Calculated properties

According to hybrid DFT (HSE06), a P atom occupying an O lattice site in B-Ta2O5 (on the 8f site with 2 Ta neighbours at a mean 1.92 Å) has a nearest-neighbor P-Ta distance (charge state -1) of 2.23 Å and a P dopant offset from the lattice site at q = -1 of 0.84 Å.